Simulation summary

We ran r2SCAN on HSE06 geometries on interstitial Au in 4H-SiC in P63mc (4H polytype, charge +2, spin 1/2, about Cs symmetry) and found that its net spin magnetization summed over all Au sites is 0.16 electrons, its net spin magnetization summed over all C sites is 0.75 electrons and its net spin magnetization summed over all Si sites is 0.09 electrons. We ran HSE06 on Au replacing Zr (Au<sub>Zr</sub>) in monoclinic zirconia (spin-1/2 center with charge -2 and roughly C1 symmetry) and found that its net spin magnetization summed over all Au sites is 0.55 electrons, its net spin magnetization summed over all O sites is 0.43 electrons and its net spin magnetization summed over all Zr sites is 0.03 electrons. We ran PBEsol on HSE06 geometries on Au replacing Ge (Au<sub>Ge</sub>) in argutite (germanium dioxide) (charge -1, spin 1, approx. D2h) and found that its net spin magnetization summed over all Au sites is 0.91 electrons, its net spin magnetization summed over all Ge sites is 0.09 electrons and its net spin magnetization summed over all O sites is 1.01 electrons.